Simulation summary

Compound, Space group, Case, Method, Remark, Result
a Ga vacancy near the interface of pseudomorphic Al0.5Ga0.5N on GaN(0001), -, "4.1 Å into the Al0.5Ga0.5N from interface 1, the Ga face, (0001), of GaN against Al0.5Ga0.5N, at a site bonded to 4 N", HISS, one site in one model; the defect moves or rebonds away from this site; not converged with the cell's size; the same calculation in HSE06 missed its lab check, "ε(+4/+3) − E_VBM, GaN 0.50 eV"
ordered Hf0.5Zr0.5O2, "Pc, #7", "Mg_Hf-C_O associate, polar orthorhombic phase, Hf and Zr in alternate (001) planes, charge +1, spin 1/2, on the O site with 2 Hf and 1 Zr at a mean 2.11 Å, about C1 symmetry, nucleus: Zr with 7 O at 2.10 to 2.30 Å, 2.98 Å from the atom with the most spin", PBEsol on HSE06 geometries, this charge is never the stable one; the isotropic part lacks core polarization, Zr-91 spin-dipolar hyperfine constant A_dip (A∥ = A_iso + 2A_dip) -2.26 MHz
monoclinic hafnium dioxide, "P2_1/c, #14", "W_Hf-Sc_Hf associate, global-minimum configuration found for each charge state", HSE06, not checked against measurements, "charge-state +1 relaxation volume, Fermi level pinned to the valence band edge -5.6 Å3; relaxation volume for q = +1, EF at the CBM -5.5 Å3; dE_f/dε_∥ ((001) biaxial strain, tension positive, charge state +1, EF = E_VBM) 131 meV/%; formation energy strain slope, uniaxial tension ∥ [100], q = +1, EF − E_VBM = 0 65 meV/%"
the first transition state in the aqueous cleavage of the Ti-O bond of Ti(OH)3-OSi(OH)3 (a cluster model of a silicate of Ti) by HF, -, "3 further explicit waters, etchant at 1 mol/L, a path on which the metal first binds the new group; at this point: Ti-F forms", ωB97M-V/SMD//B3LYP-D4, -, WBI of the Ti–O bond to the leaving group 0.77; charge of the central Ti in Knizia's intrinsic atomic orbital scheme 1.41 e; intrinsic atomic orbital (IAO) charge of the departing oxygen -0.94 e; Wiberg bond order of the Ti–F bond being formed 0.15
gaseous GaH2(OH), -, name: dihydrido(hydroxo)gallium, binary-encounter-Bethe (BEB) theory on G0W0 levels//ωB97X-D3(BJ), not checked against measurements, electron energy E_max at peak ionization cross section 86 eV
amorphous In-Ga-Zn oxide (In:Ga:Zn = 1:4:1), -, "O atom (neighbours Ga at 1.90 Å (which has 4 O), Zn at 1.99 Å (5 O), Ga at 2.00 Å (3 O); 2.53 Å from the defect) at an O vacancy (charge 0; the missing O was bonded to 3 Ga; nearest metals Ga at 2.2 Å, Ga at 2.3 Å, Ga at 2.3 Å, Zn at 2.8 Å and Ga at 3.1 Å)", r2SCAN ΔSCF, not checked against measurements; a learned potential made the glass; includes a lasting rearrangement of the glass, "EB(O 1s) − ⟨EB(O 1s, defect-free film)⟩ -0.63 eV"
surface decomposition of CH3NC(CH3)NCH2* to CH3NC(CH3)NCH* + H* on the Al termination of NiAl(100), -, -, RPBE//rev-vdW-DF2, not checked against measurements, "reaction energy E_rxn, non-interacting separate adsorbates 0.52 eV"
(100) facet of HfF4, -, "ligand transfer F* + SnCl4 → Cl* + SnFCl3, which hands Cl to a top Hf atom (originally bonded to 6 F), surface area of 1.52 nm² per cell", r2SCAN+rVV10, not checked against measurements, "adsorption energy before reaction (negative if bound) -0.80 eV; ΔEr from isolated reactants to desorbed products 0.56 eV; reaction energy to the adsorbed products, referenced to the separated reactants, excluding desorption -0.43 eV; desorption energy of the gaseous reaction product 0.99 eV"